Task: estimate the binary-encounter-Bethe (BEB) theory on G0W0 levels//ωB97X-D3(BJ) result for gaseous SiOCl(OH) (name: chloro(hydroxo)oxosilicon) (remark: not checked against measurements).
Answer: electron energy at the peak of the ionization cross section 82 eV

Q: What does binary-encounter-Bethe (BEB) theory on G0W0 levels//ωB97X-D3(BJ) give for gaseous MoO2Cl(NEt2) (name: chloro(diethylamido)dioxomolybdenum) (remark: not checked against measurements)?
A: The peak total electron-impact ionization cross section is 24.2 Å² and the electron energy at the peak of the ionization cross section is 80 eV.

Task: estimate the r2SCAN+rVV10 result for an As DB (AsGaIn back-bonded) near Al₂O₃/In₀.₅Ga₀.₅As(001) with As termination (1.4 Å into the In0.5Ga0.5As from interface 2, the lower As-terminated (001) face of In0.5Ga0.5As against Al2O3, total charge 0, reaction: among the atoms of As• + H2S, a step that forms As-S) (remark: one path at one site in one model; the start was held apart, and is no minimum; not checked against measurements).
Answer: energy of the initial state relative to the neutral dangling bond alone and H2S in the gas -0.54 eV

Task: estimate the DFT (PBEsol) result for Al migration by the interstitial mechanism in cubic BAs in F-43m (path: the lowest for long-range travel, charge +3) (remark: not checked against measurements).
Answer: migration barrier 2.05 eV, migration volume (positive if pressure raises the barrier) 4.0 Å³, slope of the migration barrier with tensile biaxial strain in the (001) plane -52 meV/%, slope of the migration barrier with tensile strain under uniaxial stress along [110] (minimum over orientations) -55 meV/% and slope of the migration barrier with tensile strain under uniaxial stress along [110] (maximum over orientations) 5 meV/%

Task: estimate the ωB97M-V/SMD//B3LYP-D4 result for Mo–O bond cleavage in MoO₂(OH)-OMoO₂OH (a cluster model of MoO₃) by HF₂⁻ in aqueous solution (2 further explicit waters, etchant at 1 mol/L, a path on which the metal first binds the new group) (remark: this method missed its lab check; includes the metal's uptake of water; the metal may hold too few waters; forms with a further bridge, which can be much lower, were left out).
Answer: electronic energy of the third intermediate relative to the separated reactants (with the bond whole and a new group other than water on the metal) -111.6 kJ/mol, electronic energy of the fourth transition state relative to the separated reactants (Mo-O breaks) -87.7 kJ/mol and electronic energy of the product complex relative to the separated reactants -122.4 kJ/mol

Q: What does PBEsol on r2SCAN geometries give for substitutional Li on the Hf site (Li_{Hf}) in B₂Hf in P6/mmm, hexagonal (remark: not checked against measurements; may not be converged with the cell's size)?
A: The solution energy (against bulk Li and bulk Hf) is 2.89 eV.

Task: estimate the ωB97M-V//ωB97X-D3(BJ) result for the gas-phase ion-pair formation e⁻ + SbCl2(NEt2) → SbCl(NEt2)⁺ + Cl⁻ + e⁻ (remark: not checked against measurements).
Answer: thermochemical threshold energy at 0 K 6.59 eV

Task: estimate the DLPNO-CCSD(T)/CBS//B3LYP-D4 plus ωB97M-V/SMD solvation result for acid hydrolysis of the B-O bond in B(OH)₂-OSi(OH)₃ (a borosilicate glass cluster model) with H₃O⁺ in aqueous solution (2 further explicit waters, etchant at 1 mol/L, associative path) (remark: this method missed its lab check; probably too high, as the hydronium must stay beside the bond).
Answer: Gibbs energy barrier at 25 °C (largest rise from the reactants or any minimum reached first) 73.2 kJ/mol and log10 of the Eyring rate per bond in s⁻¹ (25 °C, 1 mol/L of etchant) 0.0

Q: What does HSE06 hybrid DFT give for La on Hf's site next to Ti on Hf's site in HfZrO4 in Pc (polar orthorhombic phase, Hf and Zr in alternate (001) planes, charge 0, spin 1/2, about C1 symmetry, nucleus: Ti with 7 O at 1.86 to 2.40 Å, part of the defect, 2.16 Å from the atom with the most spin) (remark: transition-metal guests' couplings missed their lab check; a lower, rearranged state exists; the orbital term is left out, and may be large)?
A: The axial ⁴⁷Ti hyperfine coupling b (A∥ = a + 2b) is 0.24 MHz.

Task: estimate the r2SCAN+rVV10 result for the etch step (*Si)GeH3 + H(g) → *Si• + GeH4(g) (H• breaking the last Ge-Si back bond, from the Ge side; once the site has reacted with 2 H2) on H-terminated Si₀.₅Ge₀.₅(100)-(2×1) with one H per dimer atom (at a site with one Ge that starts bonded to H at 1.53, H at 1.53, H at 1.54 and Si at 2.40 Å, whose 2.40 Å bond breaks, 1.22 nm² cell) (remark: not checked against measurements; may include the relief of strain in an etched pit; one random arrangement of the alloy).
Answer: reaction energy (from the separated reactants to the separated products) -1.35 eV, reaction energy (from the separated reactants to the adsorbed products, before desorption) -1.60 eV and desorption energy of the gaseous product 0.25 eV

Q: What does r2SCAN on HSE06 geometries give for substitutional Fe on the La site (Fe_{La}) in A-La₂O₃ (charge 0, spin 5/2, about C3v symmetry, nucleus: O with 1 Fe at 1.93 Å and 3 La at 2.37 Å, 1.93 Å from the atom with the most spin)?
A: The quadrupole coupling eQVzz/h of ¹⁷O is -2.16 MHz and the net spin on the atom (in its Voronoi cell) is 0.208 electrons.

Q: What does G0W0@ωB97X-D3(BJ)//ωB97X-D3(BJ) give for gaseous Zn(acac)2 (name: bis(acetylacetonato)zinc) (remark: not checked against measurements)?
A: The binding energy of occupied level 2 (counted from the highest, with levels of like energy grouped) is 9.7 eV, the binding energy of occupied level 3 (counted from the highest, with levels of like energy grouped) is 11.0 eV, the binding energy of occupied level 4 (counted from the highest, with levels of like energy grouped) is 11.3 eV, the binding energy of occupied level 5 (counted from the highest, with levels of like energy grouped) is 12.2 eV, the binding energy of occupied level 6 (counted from the highest, with levels of like energy grouped) is 12.3 eV and the binding energy of occupied level 7 (counted from the highest, with levels of like energy grouped) is 12.9 eV.

Q: What does r2SCAN ΔSCF give for a Zn atom (with a share of the trapped electrons; neighbours O at 1.94 and 1.97 Å; nearest metal Ga at 2.49 Å; 1.16 Å from the defect) at an O vacancy with one H 3.6 Å away (charge -1; as H on metal; the missing O was bonded to 1 Ga and 3 Zn; the metals nearest to the vacant site are Zn at 1.2 Å, Ga at 1.6 Å, Zn at 2.4 Å, Ga at 3.0 Å and Ga at 3.5 Å) in amorphous multicomponent oxide with In, Ga and Zn cations in a mole ratio of 1:3:2 (remark: not checked against measurements; a learned potential made the glass; metals trap two of the electrons, and in HSE06 such forms are almost never as stable as charge +1; without the cell's charged background, about 0.2 eV higher per unit of positive charge)?
A: The core-level Zn 2p binding-energy shift (relative to its element's mean in the defect-free film) is 0.33 eV.

Task: estimate the PBEsol on rescaled r2SCAN geometries result for an unsupported 0.71-nm-thick nanosheet with (111) faces, made of Au in Fm-3m, cubic (3 atomic layers, with 6.8 N atoms/nm² adsorbed in an ordered layer on the top face).
Answer: density of states at the Fermi level (per atom of the conductor) 0.404 states/(eV atom)

Q: What does harmonic transition-state theory on RPBE//rev-vdW-DF2 give for the reaction Al(N(CH3)2)3* → Al(N(CH3)2)2* + N(CH3)2* on Al-terminated D023-ZrAl3(110)?
A: The log10 of the forward rate constant in s⁻¹ (200 °C) is 6.0, the log10 of the forward rate constant in s⁻¹ (300 °C) is 7.1, the log10 of the forward rate constant in s⁻¹ (400 °C) is 7.9, the log10 of the backward rate constant in s⁻¹ (300 °C, per site at unit coverages) is -0.9 and the log10 of the reaction probability per collision from the gas (300 °C) is -3.0.

Q: What does r2SCAN ΔSCF on r2SCAN+rVV10 geometries give for an N atom (bonded to 2 C and Si, and to Mo of the surface) of intact adsorbed SiH3(NMe2) on clean Mo(110) surface (coverage 0.89 per nm²) (remark: not checked against measurements; at best metastable, as a reacted form is lower)?
A: The core-level N 1s binding-energy shift (relative to N bonded to 2 C and Si in gaseous SiH3(NMe2), after adding the adsorbate-free surface's work function) is -0.86 eV, the initial-state part of the N 1s shift (relative to N bonded to 2 C and Si in gaseous SiH3(NMe2), after adding the adsorbate-free surface's work function) is 1.93 eV and the final-state (screening) part of the N 1s shift (relative to N bonded to 2 C and Si in gaseous SiH3(NMe2), after adding the adsorbate-free surface's work function) is -2.79 eV.

Q: What does rev-vdW-DF2 on r2SCAN+rVV10 geometries give for one Kr atom in amorphous HfAl₂O₅ network (at one cell's lowest site, centred 0.64 Å from the nearest atom of the undisturbed glass, closest contact Kr to Al 2.62 Å) (remark: not checked against measurements; a learned potential made the glass; bonds of the glass change)?
A: The solution energy (from the free gas, negative if bound) is 1.94 eV.

Q: What does ωB97X-D3(BJ) give for the gas-phase ligand exchange Rh(hfac)(CO)2 + SiH3N(CH3)2 → Rh(N(CH3)2)(CO)2 + SiH3OC(CF3)(CHC(CF3)(O)) (hfac: hexafluoroacetylacetonate)?
A: The Rh-N distance (new bond in the first product) is 1.91 Å, the Rh-N Mayer bond order (new bond in the first product) is 0.80, the Hirshfeld charge on the Rh in the first product is 0.22 e, the Si-O distance (new bond in the second product) is 1.69 Å, the Si-O Mayer bond order (new bond in the second product) is 0.99 and the Hirshfeld charge on the Si in the second product is 0.40 e.

Task: estimate the r2SCAN meta-GGA result for an In atom (bonded to 6 O; to 5 O without the defect; 2.55 Å from the defect) at interstitial H (charge -1; as a hydroxyl; nearest metals In at 2.4 Å, In at 2.5 Å, In at 2.5 Å, In at 2.6 Å and Ga at 3.0 Å) in a-InGaO (In:Ga = 2:1) (remark: not checked against measurements; a learned potential made the glass; metals trap two of the electrons, and in HSE06 such forms are almost never as stable as charge +1; includes a lasting rearrangement of the glass; without the cell's charged background, about 0.2 eV higher per unit of positive charge; with the core hole its sign may differ).
Answer: initial-state In 1s binding-energy shift (relative to its element's mean in the defect-free film) 0.02 eV and initial-state In 1s binding-energy shift (relative to the same atom without the defect) -0.19 eV

Task: estimate the PBEsol ΔSCF on r2SCAN+rVV10 geometries result for a C atom (bonded to H, 2 C and Ru; one of 6 alike) of intact adsorbed Ru(EtCp)2 on clean Cu₂O(111) surface (coverage 0.81 per nm²) (remark: not checked against measurements; another termination may be more stable; the surface is metastable, as it has a lower form).
Answer: core-level C 1s binding-energy shift (relative to C bonded to H, 2 C and Ru in gaseous Ru(EtCp)2, a mean over 6 such atoms) 0.09 eV

Q: What does ωB97X-V give for the transition state of the gas-phase ligand exchange Ru(C2H5)Cp(CO)2 + Al(CH3)3 → Ru(C2H5)(CH3)(CO)2 + Al(CH3)2Cp (singlet path, step 1 of 2)?
A: The Al-C distance (bond that the reaction forms) is 2.40 Å and the Al-C Mayer bond order (bond that the reaction forms) is 0.33.

Task: estimate the rev-vdW-DF2 result for the reaction Ir(CO)* → Ir* + CO* on Ir(100).
Answer: Ir-C distance in the transition state (breaking bond) 2.40 Å, magnitude of the transition state's imaginary frequency (rigid slab) 125 cm-1, net Bader charge on the adsorbate in the transition state -0.20 e and zero-point correction to the forward barrier -0.02 eV

Task: estimate the r2SCAN+rVV10 result for a near-interface Si dangling bond with one Ge and two Si back-bonds under HfO₂/SiO₂ on Si-strained Si₀.₇₅Ge₀.₂₅(001) (0.4 Å into the Si0.75Ge0.25 from interface 1, the upper (001) face of Si0.75Ge0.25 against SiO2, total charge 0, reaction: Si• + HCl → Si-Cl + H) (remark: one path at one site in one model; the released atom ends up bonded, not free; an end point may not be fully relaxed; not checked against measurements).
Answer: energy of the initial state relative to the neutral dangling bond alone and HCl in the gas -0.90 eV and energy of the transition state relative to the neutral dangling bond alone and HCl in the gas 0.35 eV

Task: estimate the transition-state theory on r2SCAN+rVV10 result for the reaction SiCl4(g) + H* → SiCl3* + HCl(g) (exchange with a surface group; the two bonds swap partners) at a surface Si atom on H-covered Si(001)-2×1 (2.36 nm² cell) (remark: not checked against measurements; another reaction may be faster).
Answer: log10 of the rate of crossing the barrier in s⁻¹ (from the gas at 1 Torr, per free site, 400 °C) -10.8, log10 of the rate of crossing the barrier in s⁻¹ (from the gas at 1 Torr, per free site, 600 °C) -7.7, log10 of the rate of crossing the barrier in s⁻¹ (from the gas at 1 Torr, per free site, 800 °C) -5.7, log10 of the rate of crossing the barrier in s⁻¹ (from the gas at 1 Torr, per free site, 1000 °C) -4.3, log10 of the rate constant of crossing the barrier in s⁻¹ (from the adsorbed state, 400 °C) -1.8 and log10 of the rate constant of crossing the barrier in s⁻¹ (from the adsorbed state, 600 °C) 1.6

Task: estimate the r2SCAN meta-GGA result for an O atom (bonded to 2 In and 2 Ga; 2.71 Å from the defect) at interstitial H (charge -1; as H on metal; nearest metals Zn at 1.6 Å, Ga at 1.8 Å, Ga at 2.6 Å, Ga at 3.2 Å and In at 3.2 Å) in amorphous multicomponent oxide with In, Ga and Zn cations in a mole ratio of 1:2:1 (remark: not checked against measurements; a learned potential made the glass; usually not the lowest form at this charge; includes a lasting rearrangement of the glass; without the cell's charged background, about 0.2 eV higher per unit of positive charge; with the core hole its sign may differ).
Answer: initial-state O 1s binding-energy shift (relative to its element's mean in the defect-free film) 0.14 eV and initial-state O 1s binding-energy shift (relative to the same atom without the defect) -0.53 eV

Task: estimate the HISS result for near-interfacial V_O in an amorphous La₂O₃/SiO₂ bilayer, both layers amorphous (0.3 Å into the amorphous SiO2 from interface 1, at a site bonded to 2 La + 1 Si) (remark: one site in one model; a metastable level in HSE06; the same calculation in HSE06 missed its lab check).
Answer: transition level above valence band of amorphous La2O3 (+1/0) 2.69 eV

Task: estimate the PBE0-D3(BJ) on r2SCAN+rVV10 geometries result for the reaction Si-H + HCl → Si-Cl + H2 of one molecule with one Si-H bond in amorphous SiCN:H with a hydrogen content of 21 at.% (simulation cell Si₄₆N₃₂C₂₆H₂₈) (at one 1.49 Å bond picked for a low transition state and for a low product, with the attacked Si bonded to 1 H, 2 N and 1 C, and the leaving H to 1 Si) (remark: barely checked against measurements; the glass is a bond-switching model; this glass's gap and easiest reactions may be those of defects; probably about 0.2 eV too low, to judge by coupled cluster on molecules).
Answer: transition-state energy (relative to the free gas and the empty glass) 0.79 eV and activation barrier (from the molecule's lowest state beside the bond) 1.09 eV

Task: estimate the r2SCAN ΔSCF on r2SCAN+rVV10 geometries result for a C atom (bonded to H and 3 F) of intact adsorbed CHF3 on bare monoclinic HfO2(001) (coverage 0.95 per nm²) (remark: not checked against measurements; the surface is metastable, as it has a lower form; a bond of the surface opens).
Answer: initial-state part of the C 1s shift (relative to C bonded to H and 3 F in gaseous CHF3) 1.72 eV

Q: What does HSE06 hybrid DFT give for substitutional N on the O site (N_{O}) in cubic O₃Sc₂ (net spin 1 μB at charge 0 and 0 μB at charge -1) (remark: such energies were too low in their lab check)?
A: The vertical emission energy if radiative (electron capture at charge 0) is 2.32 eV, the vertical photoionization energy (electron release from charge -1) is 4.64 eV, the vertical emission energy if radiative (hole capture at charge -1) is 1.07 eV and the vertical photoionization energy (hole release from charge 0) is 3.39 eV.

Task: estimate the ωB97X-D3(BJ) result for the WO₂Cl₂·CH₃C(O)OH reactant complex preceding gas-phase protolysis to WO₂(CH₃C(O)O)Cl + HCl (singlet).
Answer: H-Cl distance (bond that the reaction forms) 4.33 Å and H-Cl Mayer bond order (bond that the reaction forms) 0.00

Task: estimate the harmonic transition-state theory on rev-vdW-DF2 result for Ru(CH₃)Cl(CO)₃(a) → RuCl(CO)₃(a) + CH₃(a), RuAl(110), Al/Ru termination (remark: this method missed its lab check on barriers).
Answer: log10 of the forward rate constant in s⁻¹ (200 °C) 2.1, log10 of the forward rate constant in s⁻¹ (300 °C) 4.1, log10 of the forward rate constant in s⁻¹ (400 °C) 5.4 and log10 of the backward rate constant in s⁻¹ (300 °C, per site at unit coverages) 2.8

Q: What does DFT (PBEsol) give for randomly distributed Si_Fe substitutional defects in FeSi₂ in P4/mmm, tetragonal (6.2 per 100 lattice sites, or 19% of the Fe sites, begun with parallel moments) (remark: a cell changed shape, which a film might not allow)?
A: The density is 4.56 g/cm³ and the volume change from the perfect crystal with as many sites (uncertain by 0.5 points or more) is 6.1 %.